Calculated properties

r²SCAN predicts that Ni2 Si2 U1 in I4/mmm has a hyperbolic bandwidth of 0.00 eV and a mean imaginary part of the interband dielectric function from 800 to 2500 nm of 36. r²SCAN gives Ca2 Ge2 In1 Pd5 in P4/mbm a hyperbolic bandwidth of 0.00 eV and a mean imaginary part of the interband dielectric function from 800 to 2500 nm of 40. r²SCAN predicts that Pd2 Rh1 Sc8 in C2/m has a hyperbolic bandwidth of 0.00 eV and a mean imaginary part of the interband dielectric function from 800 to 2500 nm of 33. r²SCAN predicts that Ni1 Pd3 in I4/mmm has a hyperbolic bandwidth of 0.00 eV and a mean imaginary part of the interband dielectric function from 800 to 2500 nm of 52. r²SCAN predicts that Au1 Ni4 Zn3 in Pmma has a hyperbolic bandwidth of 0.00 eV and a mean imaginary part of the interband dielectric function from 800 to 2500 nm of 39. r²SCAN predicts that Ca3Zn4 in Cmcm has a hyperbolic bandwidth of 0.00 eV and a mean imaginary part of the interband dielectric function from 800 to 2500 nm of 39. r²SCAN gives In1 La3 Mg2 in P4/mmm a hyperbolic bandwidth of 0.00 eV and a mean imaginary part of the interband dielectric function from 800 to 2500 nm of 32. r²SCAN predicts that N7 Zr8 in C2/m has a hyperbolic bandwidth of 0.00 eV and a mean imaginary part of the interband dielectric function from 800 to 2500 nm of 60. r²SCAN gives La1 Ni2 Zn1 in R-3m a hyperbolic bandwidth of 0.00 eV and a mean imaginary part of the interband dielectric function from 800 to 2500 nm of 35. r²SCAN predicts that Y5Sn13 in Immm has a hyperbolic bandwidth of 0.00 eV and a mean imaginary part of the interband dielectric function from 800 to 2500 nm of 56. r²SCAN gives Al1 Cu1 Zr6 in I4/mmm a hyperbolic bandwidth of 0.00 eV and a mean imaginary part of the interband dielectric function from 800 to 2500 nm of 40. r²SCAN gives Al1 Au3 Sr4 in Pmm2 a hyperbolic bandwidth of 0.00 eV and a mean imaginary part of the interband dielectric function from 800 to 2500 nm of 29. r²SCAN predicts that In1 La1 Zn3 in Cmme has a hyperbolic bandwidth of 0.00 eV and a mean imaginary part of the interband dielectric function from 800 to 2500 nm of 29. r²SCAN gives Cu1 In4 Pt2 in R-3m a hyperbolic bandwidth of 0.00 eV and a mean imaginary part of the interband dielectric function from 800 to 2500 nm of 36. r2SCAN+rVV10 gives Ba2 Ge1 N1 Sn1 in P21/m a hyperbolic bandwidth of 0.37 eV and a mean imaginary part of the interband dielectric function from 800 to 2500 nm of 5.9. r²SCAN predicts that In2 Ni1 Ru1 in P4/mmm has a hyperbolic bandwidth of 0.00 eV and a mean imaginary part of the interband dielectric function from 800 to 2500 nm of 26. r²SCAN predicts that Al2 Au2 Ba1 in I4/mmm has a hyperbolic bandwidth of 0.00 eV and a mean imaginary part of the interband dielectric function from 800 to 2500 nm of 17. r²SCAN predicts that Ir2 Mg2 Pd1 Zn5 in P4/mbm has a hyperbolic bandwidth of 0.00 eV and a mean imaginary part of the interband dielectric function from 800 to 2500 nm of 42. r²SCAN gives Au5 Ge2 Sb2 in C2/m a hyperbolic bandwidth of 0.00 eV and a mean imaginary part of the interband dielectric function from 800 to 2500 nm of 44. r²SCAN gives Cu10 Hf1 Y1 in Pmmm a hyperbolic bandwidth of 0.00 eV and a mean imaginary part of the interband dielectric function from 800 to 2500 nm of 45. r²SCAN gives Au3 Ga1 La2 in Pmm2 a hyperbolic bandwidth of 0.00 eV and a mean imaginary part of the interband dielectric function from 800 to 2500 nm of 44. r²SCAN predicts that Au2 Y1 Zn1 in Pnma has a hyperbolic bandwidth of 0.00 eV and a mean imaginary part of the interband dielectric function from 800 to 2500 nm of 40. r²SCAN predicts that ordered CaCu2Sn1.5Ge0.5 in P-4m2 has a hyperbolic bandwidth of 0.00 eV and a mean imaginary part of the interband dielectric function from 800 to 2500 nm of 28. r²SCAN gives Ir1 La2 O2 P2 Pd1 in P-4m2 a hyperbolic bandwidth of 0.85 eV and a mean imaginary part of the interband dielectric function from 800 to 2500 nm of 8.1. r²SCAN gives Cu4 Hf3 Ni2 in P-62m a hyperbolic bandwidth of 0.00 eV and a mean imaginary part of the interband dielectric function from 800 to 2500 nm of 49. r²SCAN predicts that Ge1 Pd3 Sr2 in R-3m has a hyperbolic bandwidth of 0.00 eV and a mean imaginary part of the interband dielectric function from 800 to 2500 nm of 34. r²SCAN predicts that ordered SrIn0.8Al0.2 in P4/mmm has a hyperbolic bandwidth of 0.00 eV and a mean imaginary part of the interband dielectric function from 800 to 2500 nm of 15. r²SCAN gives Y3Au2Ga4 in C2/m a hyperbolic bandwidth of 0.00 eV and a mean imaginary part of the interband dielectric function from 800 to 2500 nm of 33. r²SCAN predicts that BaPdZn in P-6m2 has a hyperbolic bandwidth of 0.04 eV and a mean imaginary part of the interband dielectric function from 800 to 2500 nm of 25. r2SCAN+rVV10 predicts that Ag2 Po1 Se3 in C2/c has a hyperbolic bandwidth of 0.00 eV and a mean imaginary part of the interband dielectric function from 800 to 2500 nm of 40. r²SCAN gives Nb1 Ta6 W2 in C2/m a hyperbolic bandwidth of 0.00 eV and a mean imaginary part of the interband dielectric function from 800 to 2500 nm of 38. r²SCAN predicts that Mo2 Ta1 in I4/mmm has a hyperbolic bandwidth of 0.00 eV and a mean imaginary part of the interband dielectric function from 800 to 2500 nm of 37.